Calculated properties

[transition-state theory on r2SCAN+rVV10] clean Ru(0001), bis(ethylcyclopentadienyl)ruthenium adsorbed on a full inhibitor layer of pentanenitrile (bound by BuCN → C5H8N* + ½ H2; 2.5 per nm²), at a gas pressure of 10 Pa, in a 1.57 nm² simulation cell (remark: not checked against measurements; with estimated vibrations): log10 of the equilibrium fractional coverage by the intact molecule, ignoring reactions (250 °C) = -6.0
[transition-state theory on HSE06-D3(BJ)//r2SCAN+rVV10] amorphous Si₃N₄ substrate (NH₂ density 4.3/nm², NH density 4.3/nm²) after HF-eliminating chemisorption of the MoF₆ precursor on N-H* to give N-MoF₅*, H2 adsorbed, at a gas pressure of 10 Pa, in a 1.16 nm² simulation cell (remark: not checked against measurements; one patch of a glass that a learned potential made; the precursor's own reaction is doubtful; the slab has a lower form): log10 of the equilibrium fractional coverage by the intact molecule, ignoring reactions (250 °C) = -7.2